First-principles data

Compound  Symmetry  Case  Theory  Remark  Result
amorphous InGaZnO4 with 6.9 OH per nm²  -  reaction O-H* + O-WF5* → (O)2WF4* + HF (later ligand exchange; following O-H* + WF6 → O-WF5* + HF; the grafted W is bonded to one O and one OH of the surface), 1.16 nm² cell  RPBE//r²SCAN+rVV10  not checked against measurements; one patch of a glass that a learned potential made  reaction energy (to the separated products) -0.44 eV; reaction energy (to the adsorbed products, before desorption) -0.56 eV; desorption energy of the gaseous product 0.12 eV
t-phase HfO2 (space group P42/nmc) with 37.5 cation% Ce  -  cell and ions relaxed to zero stress, single Hf20Ce12O64 SQS cell  r²SCAN+rVV10  the tetragonal cell is distorted, and is tetragonal only on average  mean Bader charge of Ce 2.41 e; mean Bader charge of Hf 2.73 e; mean Bader charge of O -1.30 e
the reaction BC* → B* + C* on Rh(211)  -  -  harmonic transition-state theory on r²SCAN+rVV10//rev-vdW-DF2  the same calculation in rev-vdW-DF2 missed its lab check on barriers; the slab's lower magnetic state isn't used  log10 of the forward rate constant in s⁻¹ (200 °C) 7.2; log10 of the forward rate constant in s⁻¹ (300 °C) 8.2; log10 of the forward rate constant in s⁻¹ (400 °C) 8.9; log10 of the backward rate constant in s⁻¹ (300 °C, per site at unit coverages) 0.1
orthorhombic CN4Si2  Aea2  fluorine interstitial defect  r²SCAN with HSE06 band edges  a lower state may be missing; the guest may have taken a host atom's site; the host's gap may be too narrow  transition level above valence band (0/-1) 1.57 eV; transition level below conduction band (0/-1) 4.20 eV
α-quartz O2Si  -  phosphorus–germanium complex (P_Si–Ge_Si), charge +1, C1 symmetry, atom: the defect's P, with 4 O as neighbours  PBEsol at r²SCAN's lattice  -  single-atom (Einstein) wavenumber (stiffest axis, with all other atoms held) 758 cm-1
the reaction SiH4* → SiH3* + H* on Co/Si-terminated CoSi(100) precovered with 8.5 Cl per nm²  -  1.17 nm² cell  optB88-vdW//rev-vdW-DF2  the same calculation in rev-vdW-DF2 missed its lab check on clean surfaces' barriers; the surface itself rearranges  activation barrier from the adsorbed reactant 1.07 eV; reverse activation barrier from the separately adsorbed products 0.52 eV; energy of the transition state relative to the gas-phase reactant 0.80 eV
gas-phase dissociative ionization e⁻ + InMe2(PH3) → InMe2 + PH3⁺ + 2 e⁻  -  -  PBE0-D3(BJ)//ωB97X-D3(BJ)  not checked against measurements  thermochemical threshold energy at 0 K 9.99 eV
N2 adsorbed on Pt(111)  -  -  RPBE//rev-vdW-DF2  the same calculation in rev-vdW-DF2 missed its lab check  adsorption energy (negative if bound) 0.15 eV; formation energy (against NH3(g) and H2(g)) 1.76 eV
surface reaction TiI* → Ti* + I* on the Si/Ti-terminated Ti5Si3(0001) surface  -  -  rev-vdW-DF2  this method missed its lab check; the saddle has no imaginary mode on a rigid slab  activation barrier from the adsorbed reactant 0.10 eV
TiN(111), with a full layer of O in the places of the next N, and H on one O in three  -  reaction OH* + H2 → H* + H2O, 0.93 nm² cell, gas at 10 Pa  transition-state theory on r²SCAN+rVV10  this method missed its lab check on barriers  Arrhenius activation energy of the reaction from the adsorbed state (250 °C) 2.65 eV; log10 of the prefactor of the reaction from the adsorbed state in s⁻¹ (250 °C) 10.5; log10 of the rate constant of the reaction from the adsorbed state in s⁻¹ (250 °C) -15.0; log10 of the reverse rate constant in s⁻¹ (250 °C) -2.2; log10 of the reaction probability per collision (250 °C) -27.9
cubic AsB  -  hydrogen–vacancy complex (H_i–Vac_B), most favourable atomic arrangement for each defect charge  DFT-r2SCAN  not checked against measurements  relaxation volume (charge 0) 3.5 Å³; slope of the formation energy with tensile biaxial strain in the (001) plane (charge 0) -47 meV/%; slope of the formation energy with tensile strain under uniaxial stress along [110] (charge 0, minimum over orientations) -49 meV/%; slope of the formation energy with tensile strain under uniaxial stress along [110] (charge 0, maximum over orientations) 2 meV/%
rock salt Al0.83Sc0.17N with Ga on 50% of the cation sites  -  stress-free, one quasi-random Ga24Al16Sc8N48 cell  r²SCAN+rVV10  -  lattice constant a 4.211 Å